compound & case & theory & remark & E$_{seg}$ at the most stable segregation site, relative to an interstitial site in bulk Rh (negative if bound) [eV] \\
\hline
B at the fcc Rh Σ7 (321)[-111] symmetric tilt GB & one solute per 0.81 nm² of boundary area & RPBE & the same calculation in r2SCAN missed its lab check & -0.93 \\
C at the coincidence interface of Rh(111) with TiN(001) & one solute atom per 1.00 nm², matched at 16:11 surface cells, rotated by 4.3°, TiN strained by 2.4% and -0.8% & DFT (PBEsol) & not checked against measurements; an idealized interface, with no sites tried inside the TiN & -0.69 \\